DFT results

amorphous SiO2 with 4.1 OH groups/nm², N atom (in C12H31MoN4; bonded to H, 2 C and Mo) of reacted Mo(NtBu)2(NMe2)2 (turned into C12H31MoN4 (with H from the slab, on O)), at a coverage of 0.34/nm² by HSE06 ΔSCF on r2SCAN+rVV10 geometries (remark: its lab check passed, but had no case like this; one small patch, and a learned potential made the glass; the surface is metastable, as it has a lower form; other products may be lower) -> binding energy E_b of the nitrogen 1s level with respect to the vacuum level of the surface without adsorbates (calibrated to one measured line) 405.26 eV
amorphous InGaZnO4, O atom (bonded to 1 In, 1 Ga and 1 Zn; to 1 In, 1 Ga and 2 Zn without the defect; 2.19 Å from the defect) at an O vacancy (charge +2; the missing O was bonded to 1 In, 1 Ga and 1 Zn; nearest metals Zn at 2.0 Å, Ga at 2.3 Å, In at 2.5 Å, Ga at 3.1 Å and Ga at 3.3 Å) by r2SCAN (remark: such values missed their lab check; a learned potential made the glass) -> nuclear quadrupole coupling constant C_Q of ¹⁷O 4.10 MHz, η_Q 0.51
*NH3 + *Cl → *NH2 + *HCl on the mixed Ni/Si-terminated NiSi(111) surface by harmonic transition-state theory on RPBE//rev-vdW-DF2 -> log10 of the forward rate constant in site⁻¹ s⁻¹ at 200 °C and unit coverages 1.7, log10 of the forward rate constant in site⁻¹ s⁻¹ at 300 °C and unit coverages 4.0, log10 of the forward rate constant in site⁻¹ s⁻¹ at 400 °C and unit coverages 5.5, log10 of the reverse rate coefficient in s⁻¹ per surface site at 300 °C, for unit coverages of the reacting species 12.7